Within DFT-r2SCAN, Ba2Au4In2Al (space group I4/mmm) is found to have a mean net atomic charge of Ba from Bader analysis of 1.34 e, a mean net atomic charge of Au from Bader analysis of -1.14 e, a mean net atomic charge of In from Bader analysis of 0.13 e and a mean net atomic charge of Al from Bader analysis of 1.61 e.

C10H8N6 (space group P21) was studied in r2SCAN+rVV10, where its mean net atomic charge of C from Bader analysis equals 0.31 e, its mean net atomic charge of H from Bader analysis equals 0.17 e and its mean net atomic charge of N from Bader analysis equals -0.75 e.

Ca2MnAl2Si4BO16 (space group P-1, No. 2) was studied in r2SCAN+U, where its mean net atomic charge of Ca from Bader analysis equals 1.65 e, its mean net atomic charge of Mn from Bader analysis equals 1.57 e, its mean net atomic charge of Al from Bader analysis equals 2.60 e, its mean net atomic charge of Si from Bader analysis equals 3.33 e, its mean net atomic charge of B from Bader analysis equals 2.44 e and its mean net atomic charge of O from Bader analysis equals -1.61 e.

In5Ga2Sn5 (space group C2/m) was studied in DFT-r2SCAN, where its mean net atomic charge of In from Bader analysis equals 0.13 e, its mean net atomic charge of Ga from Bader analysis equals -0.11 e and its mean net atomic charge of Sn from Bader analysis equals -0.09 e.

Zr2VPdN (space group P4/mmm, No. 123) was studied in DFT-r2SCAN, where its mean net atomic charge of Zr from Bader analysis equals 1.61 e, its mean net atomic charge of V from Bader analysis equals 0.81 e, its mean net atomic charge of Pd from Bader analysis equals -2.01 e and its mean net atomic charge of N from Bader analysis equals -2.01 e.

Ca2YAgTe4 (space group P2/m, No. 10) was studied in r2SCAN+rVV10, where its mean net atomic charge of Ag from Bader analysis equals 0.31 e, its mean net atomic charge of Ca from Bader analysis equals 1.46 e, its mean net atomic charge of Y from Bader analysis equals 1.88 e and its mean net atomic charge of Te from Bader analysis equals -1.28 e.

Sc6GeTe2 (space group Pnma, No. 62) was studied in DFT-r2SCAN, where its mean net atomic charge of Sc from Bader analysis equals 0.96 e, its mean net atomic charge of Ge from Bader analysis equals -2.45 e and its mean net atomic charge of Te from Bader analysis equals -1.65 e.

TiIr5Al4 (space group P4/mmm) was studied in DFT-r2SCAN, where its mean net atomic charge of Ti from Bader analysis equals 1.57 e, its mean net atomic charge of Ir from Bader analysis equals -2.14 e and its mean net atomic charge of Al from Bader analysis equals 2.28 e.

K3TlPo2 (space group Ibam, No. 72) was studied in r2SCAN+rVV10, where its mean net atomic charge of K from Bader analysis equals 0.77 e, its mean net atomic charge of Tl from Bader analysis equals 0.19 e and its mean net atomic charge of Po from Bader analysis equals -1.25 e.

Within DFT-r2SCAN, Sc6FeSb2 (space group P-62m, No. 189) is found to have a mean net atomic charge of Sc from Bader analysis of 1.28 e, a mean net atomic charge of Fe from Bader analysis of -3.38 e and a mean net atomic charge of Sb from Bader analysis of -2.16 e.

Na3TaSeS3 (space group R3m, No. 160) was studied in r2SCAN+rVV10, where its mean net atomic charge of Na from Bader analysis equals 0.87 e, its mean net atomic charge of Ta from Bader analysis equals 1.99 e, its mean net atomic charge of Se from Bader analysis equals -1.11 e and its mean net atomic charge of S from Bader analysis equals -1.16 e.

Ca3AgSn3Bi2 (space group P-62m) was studied in r2SCAN+rVV10, where its mean net atomic charge of Ca from Bader analysis equals 1.39 e, its mean net atomic charge of Ag from Bader analysis equals -0.62 e, its mean net atomic charge of Sn from Bader analysis equals -0.40 e and its mean net atomic charge of Bi from Bader analysis equals -1.18 e.